| Compound | Case | Functional | Remark | Activation barrier (from the adsorbed state) [eV] | Transition-state energy (relative to the separated reactants) [eV] | Overall barrier (largest rise from any state to a later one) [eV] |
|---|---|---|---|---|---|---|
| clean α-quartz SiO$_2$(0001) with its dangling bonds closed by Si-O-Si linkages | reaction AlMe3 → AlMe2* + Me* (dissociative adsorption), computational cell spanning 1.44 nm^2 | rev-vdW-DF2//r²SCAN+rVV10 | r2SCAN+rVV10 missed its lab check on barriers; may be largely strain | 2.02 | 1.52 | 2.02 |